Calculated properties

Pt5Ru in Cmmm, no. 65 / DFT-PBEsol / θD^el: 313.2 K
WVS2Te2 in P3m1, no. 156 / DFT (LDA) / magnetic moment per atom: 0.11 Bohr magnetons per atom
Zn2Si2P2SbAs in C2, no. 5 / DFT-HSE06 / ρ: 4.272 g/cm³ / nearest-neighbor distance averaged over all atoms: 2.357 Å / a-axis lattice constant: 12.26 Å / lattice constant b: 5.585 Å / c: 5.664 Å / β angle of the conventional unit cell: 116.8 deg
RhZr2Mg in P4mm, no. 99, +1% uniaxial deformation along [110] / DFT-PBEsol / average volume per atom: 19.2 Å^3/atom
Ti4CuRh3 in P4/mmm, no. 123 / rev-vdW-DF2 / density of states within about 0.2 eV of the Fermi energy: 1.099 states/eV per atom
Na2CaGeCl6 in R3 / vdW-DF-C09 / lowest zone-center optical phonon frequency (negative if imaginary): 67.20 cm⁻¹
YAl2InO6 in R-3 / DFT (LDA) / electron effective mass m*: 0.39 m_0
RuO4 in I-42m, no. 121, pressurized to 6 GPa / HSE06+D3 / average volume per atom: 12.7 Å^3/atom
Ba4TeSe3 in R-3m / DFT-PBEsol / hole effective mass (harmonic mean over directions): 0.551 m_0 / GH: 21.39 GPa / Hill Young's modulus EH: 54.02 GPa / elastic stiffness constant C11: 64.69 GPa / elastic stiffness constant C12: 20.61 GPa
fluorite-type Sn2Pt / DFT-r2SCAN / a-axis lattice constant: 6.477 Å / ρ: 10.57 g/cm³ / nearest-neighbor distance averaged over all atoms: 2.804 Å; vs measured: a = 6.425 Å (fluorite type)
AgHg2AlTe4 in I-42m / PET-OMat-S (machine-learned potential) / elastic stiffness constant C44: 21.13 GPa / ν (Hill average): 0.321 / longitudinal wave speed cL in a polycrystal: 2.967 km/s / S-wave velocity of the polycrystalline material: 1.523 km/s / θD^el: 156.6 K
B2 AlRu / rev-vdW-DF2 / density of states within about 0.2 eV of the Fermi energy: 0.793 states/eV per atom / average electron speed at the Fermi level: 5.585 10⁵ m/s